hexagonal Sc3Pd2Zn3 in P-62m, (10-10) face, slab thickness = 11.9 Å; HISS+SOC; calculated band-gap energy: 0.00 eV
orthorhombic IrGaGe2 in Cmcm, (0 0 1) face, slab thickness = 11.7 Å; r2SCAN+SOC; surface energy γ: 0.79 J m⁻²
hexagonal MgMoN2 in P63/mmc, Sn-for-Mg substitution (Sn_Mg), on 1 of 8 sublattice sites; PET-OMAD-S+D3(BJ) (machine-learned potential); energy of substitution: 4.38 eV
Sc2InGa4AlAs8 in Pm; r²SCAN; formation energy from the elements: -0.56 eV atom⁻¹